Compound; Case; Functional; Remark; Result
SiO2 on strained Si0.75Ge0.25(001), lattice-matched in-plane to Si; Si dangling bond (backed by two Si and one Ge, a centre of the Pb family) with Al in place of the Si near the interface, 0.9 Å into the Si0.75Ge0.25 from interface 1; DFT-r2SCAN; "one site in one model; not checked against measurements"; passivation reaction energy (negative if exothermic) exchanging atoms with fcc Al and Si (Fermi level at mid-gap of Si0.75Ge0.25) 0.03 eV
Si4O5N2 on Si(001); Si dangling bond (backed by three Si, a model of the Pb1 centre) with Al in place of the Si near the interface, 1.1 Å into the Si from interface 2; DFT-r2SCAN; "one site in one model; not checked against measurements"; passivation reaction energy (negative if exothermic) exchanging atoms with fcc Al and Si (Fermi level at mid-gap of Si) -0.05 eV